Computed values

[HSE06+D3(BJ)] SnZr2Se3S3 (P1): E_form = -1.25 eV atom⁻¹
[SOGGA] rhombohedral BeZn3S3Se (R3m, No. 160): E_form = -0.77 eV atom⁻¹
[MACE-MPA-0 (machine-learned potential)] BaSrCdB2O6 (Cm): E_form = -2.60 eV atom⁻¹
[DFT (LDA)] rhombohedral diiron triselenide (Fe2Se3) (R-3c, No. 167) (remark: doubtful: it includes the strain energy of another functional's geometry): E_form = -0.40 eV atom⁻¹
[DFT-HSE06] cubic NbMnFeSn (F-43m, No. 216): E_form = 0.48 eV atom⁻¹
[MACE-MPA-0 (machine-learned potential)] cubic ZrV4W (F-43m, No. 216): E_form = -0.01 eV atom⁻¹
[PET-OMAD-S (machine-learned potential)] orthorhombic In4AlP4Sb (Imm2, No. 44): E_form = -0.21 eV atom⁻¹
[SCAN+rVV10] tetragonal CuIn3P2Te2 (P-4m2, No. 115) (remark: doubtful: it includes the strain energy of another functional's geometry): E_form = -0.28 eV atom⁻¹
[DFT (LDA)] orthorhombic Al2STe2 (Imm2, No. 44) (remark: doubtful: it includes the strain energy of another functional's geometry): E_form = -0.60 eV atom⁻¹
[DFT (LDA)] trigonal Co4S3OCl4 (P3m1, No. 156) (remark: doubtful: it includes the strain energy of another functional's geometry): E_form = -0.73 eV atom⁻¹
[r2SCAN+rVV10] trigonal Ga3AlP2Bi2 (P3m1, No. 156) (remark: doubtful: it includes the strain energy of another functional's geometry): E_form = -0.13 eV atom⁻¹
[MACE-MPA-0 (machine-learned potential)] LaRuBiO6 (P312): E_form = -1.84 eV atom⁻¹